compound, symmetry, case, functional, remark, result
SrBeSbH, P3m1, "(11-20) surface, 16.8 Å film", GGA-PBEsol, -, surface energy per unit area 0.85 J m-2
Hf3PtSe8, C2/m, "neutral Hf-site vacancy (site 1 of 2), 36-atom supercell", HSE06+D3(BJ), doubtful, calculated largest energy gap near the Fermi level 0.624 eV